Computed values

At the DFT-r2SCAN level, InGaZnO4 (R3m) with Tl on 11.1% of the Zn sites (1.4×10²¹ cm⁻³) (crystal with Ga and Zn in separate layers, periodic array of neutral dopants, at the undoped r2SCAN lattice, no spin-orbit coupling) (remark: not checked against measurements) shows an energy shift on doping of the lowest component of the split conduction band minimum of -0.296 eV, a Bloch spectral weight of the lowest-lying level of the split CB edge of 90 %, a change in energy on doping of the second-lowest level arising from the conduction band edge splitting of 1.626 eV and a CB-edge spectral weight in the 2nd-lowest split level of 9 %.